Calculated properties

| Formula | Space group | System | Functional | Remark | Result |
|---|---|---|---|---|---|
| PtNi3Al4 | I4/mmm | (100) surface, 6.2 Å film | r²SCAN | doubtful | electronic DOS in a window of about ±0.2 eV centered on the Fermi energy 0.413 states/eV per atom |
| tetragonal Ti8Ta | No. 139 | - | MS-PBEl | - | electronic DOS in a window of about ±0.2 eV centered on the Fermi energy 1.536 states/eV per atom |
| TiNb2Mo3 | Amm2 | - | r²SCAN+SOC | - | electronic DOS in a window of about ±0.2 eV centered on the Fermi energy 0.961 states/eV per atom |
| TaRh2Al | - | (110) slab, thickness ≈ 10 Å, In substituted for the outermost Al | r²SCAN | doubtful | electronic DOS in a window of about ±0.2 eV centered on the Fermi energy 0.681 states/eV per atom |
| Y2ZrP3 | I4/mmm | - | vdW-DF3-opt1 | - | electronic DOS in a window of about ±0.2 eV centered on the Fermi energy 0.272 states/eV per atom |
| orthorhombic Ca3Zn | No. 62 | (100) slab, slab thickness = 7.9 Å | HSE06 | - | electronic DOS in a window of about ±0.2 eV centered on the Fermi energy 0.827 states/eV per atom |
| tetragonal BaAu2Ga2 | No. 139 | (100) slab, slab thickness = 4.5 Å | GGA-PBEsol | - | electronic DOS in a window of about ±0.2 eV centered on the Fermi energy 0.688 states/eV per atom |
| tetragonal IrNi3 | No. 123 | (110) slab, slab thickness = 11.0 Å | r²SCAN+rVV10 | - | electronic DOS in a window of about ±0.2 eV centered on the Fermi energy 1.286 states/eV per atom; spin polarization around the Fermi energy -47.70 %; largest on-site spin moment 1.018 Bohr magnetons |
| tetragonal ScRu2P2 | No. 139 | (100) slab, slab thickness = 7.9 Å | HISS | - | electronic DOS in a window of about ±0.2 eV centered on the Fermi energy 0.345 states/eV per atom |
| tetragonal LaSnSe | No. 129 | (100) slab, slab thickness = 8.4 Å | r²SCAN | - | electronic DOS in a window of about ±0.2 eV centered on the Fermi energy 0.350 states/eV per atom |
| tetragonal Y5Ru4Ni | No. 123 | - | GGA-PBEsol | - | electronic DOS in a window of about ±0.2 eV centered on the Fermi energy 0.567 states/eV per atom |
| orthorhombic Ge9C | No. 44 | (100) slab, slab thickness = 5.8 Å | r²SCAN | - | electronic DOS in a window of about ±0.2 eV centered on the Fermi energy 0.330 states/eV per atom |
| LaRhGa | - | (10-10) slab, thickness: approx. 12 Å, indexing: ordered cell, substitution: Y for outermost La | GGA-PBEsol | - | electronic DOS in a window of about ±0.2 eV centered on the Fermi energy 0.749 states/eV per atom |
| Sc5RhGa4 | P4/mmm | (110) surface, 9.3 Å film | WC | - | electronic DOS in a window of about ±0.2 eV centered on the Fermi energy 0.754 states/eV per atom |
| tetragonal IrCo | No. 141 | (001) slab, slab thickness = 7.4 Å | HISS | - | electronic DOS in a window of about ±0.2 eV centered on the Fermi energy 0.514 states/eV per atom; spin polarization around the Fermi energy 6.19 %; largest on-site spin moment 2.256 Bohr magnetons |
| hexagonal ScZr8 | No. 191 | (10-10) slab, slab thickness = 7.4 Å | GGA-PBEsol | - | electronic DOS in a window of about ±0.2 eV centered on the Fermi energy 1.678 states/eV per atom |
| tetragonal Mg4ZnGa | No. 123 | (110) slab, slab thickness = 9.2 Å | GGA-PBEsol | doubtful | electronic DOS in a window of about ±0.2 eV centered on the Fermi energy 0.347 states/eV per atom |
| tetragonal ScRh4 | No. 87 | (110) slab, slab thickness = 12.9 Å | LDA | - | electronic DOS in a window of about ±0.2 eV centered on the Fermi energy 1.356 states/eV per atom |
| LaY2In3 | P4/mmm | - | OFR2 | - | electronic DOS in a window of about ±0.2 eV centered on the Fermi energy 0.536 states/eV per atom |
| tetragonal SnTe3 | No. 129 | (100) slab, slab thickness = 11.0 Å | PBEsol+D3 | doubtful | electronic DOS in a window of about ±0.2 eV centered on the Fermi energy 0.345 states/eV per atom |
| tetragonal TaWGe2Si2 | No. 123 | (110) slab, slab thickness = 6.9 Å | HSE12s+SOC | - | electronic DOS in a window of about ±0.2 eV centered on the Fermi energy 0.575 states/eV per atom |
| tetragonal La4YGa5 | No. 123 | (101) slab, slab thickness = 10.8 Å | HSE12s | - | electronic DOS in a window of about ±0.2 eV centered on the Fermi energy 0.651 states/eV per atom |
| Ru5Ni2 | R-3m | (11-20) surface, 5.3 Å film | HSE06 | - | electronic DOS in a window of about ±0.2 eV centered on the Fermi energy 0.767 states/eV per atom |
| hexagonal ScTi3In3 | No. 176 | (0001) slab, slab thickness = 4.7 Å | r²SCAN+SOC | - | electronic DOS in a window of about ±0.2 eV centered on the Fermi energy 1.200 states/eV per atom |